La2Pt3Al4Ge (P-4m2) by r2SCAN meta-GGA → total DOS at the Fermi energy calculated with SOC 0.52 per eV per atom
ThCuIn (F-43m) by r2SCAN meta-GGA → total DOS at the Fermi energy calculated with SOC 0.10 per eV per atom
PtZn7 (Fm-3m) by r2SCAN meta-GGA → total DOS at the Fermi energy calculated with SOC 0.22 per eV per atom, cohesion energy calculated with SO coupling 2.10 eV per atom
MnPd3Pt12 (P4/mmm) by r2SCAN meta-GGA → total DOS at the Fermi energy calculated with SOC 1.40 per eV per atom
SrPt5Au7 (Imm2) by r2SCAN meta-GGA → total DOS at the Fermi energy calculated with SOC 0.49 per eV per atom
Ca2Ni5Sb3 (Cmc2_1) by r2SCAN meta-GGA → total DOS at the Fermi energy calculated with SOC 0.52 per eV per atom
Rh3Ir5 (Pmm2) by r2SCAN meta-GGA → total DOS at the Fermi energy calculated with SOC 0.99 per eV per atom, cohesion energy calculated with SO coupling 5.99 eV per atom
ZrRhPtZn (I-4m2) by r2SCAN meta-GGA → total DOS at the Fermi energy calculated with SOC 0.30 per eV per atom, cohesion energy calculated with SO coupling 5.26 eV per atom
TaRhCu (Ama2) by r2SCAN meta-GGA → total DOS at the Fermi energy calculated with SOC 0.43 per eV per atom, cohesion energy calculated with SO coupling 5.88 eV per atom
TiWCr4 (F-43m) by r2SCAN meta-GGA → total DOS at the Fermi energy calculated with SOC 0.89 per eV per atom, cohesion energy calculated with SO coupling 4.22 eV per atom
SrMgPtAg (R3m) by r2SCAN meta-GGA → total DOS at the Fermi energy calculated with SOC 0.34 per eV per atom
Ca2AuZn3 (Cm) by r2SCAN meta-GGA → total DOS at the Fermi energy calculated with SOC 0.53 per eV per atom
Hf2Ti3In2 (C2/m) by r2SCAN meta-GGA → total DOS at the Fermi energy calculated with SOC 0.65 per eV per atom
CaYSn6 (P4/mmm) by r2SCAN meta-GGA → total DOS at the Fermi energy calculated with SOC 0.41 per eV per atom
Pd5Ag2Au5 (C2/m) by r2SCAN meta-GGA → total DOS at the Fermi energy calculated with SOC 0.41 per eV per atom
YScAuIn (F-43m) by r2SCAN meta-GGA → total DOS at the Fermi energy calculated with SOC 0.56 per eV per atom